Formula & Case & Functional & Remark & Result \\
\hline
V_O with added H near the a-SiO$_2$/a-InGaZnO$_4$ interface (model 2) & depth in a-InGaZnO$_4$ = 6.4 Å, relative to interface 2 & r²SCAN & one site in one model; one charge is only metastable; the glass itself may hold the carrier; the passivant doesn't stay bonded at the defect; includes a wider rearrangement of the stack; the same calculation in HSE06 missed its lab check & (+3/+1) charge transition level above the VBM of amorphous InGaZnO$_4$ 2.02 eV \\
V_Ga + 3H complex near the amorphous Al$_2$O$_3$/amorphous InGaZnO$_4$ interface & depth in a-InGaZnO$_4$ = 0.4 Å, relative to interface 1 & TASK & one site in one model; a metastable level in HSE06; includes a wider rearrangement of the stack; the same calculation in HSE06 missed its lab check & (+4/+3) charge transition level above the VBM of amorphous InGaZnO$_4$ 1.60 eV; (+3/+2) charge transition level above the VBM of amorphous InGaZnO$_4$ 0.20 eV \\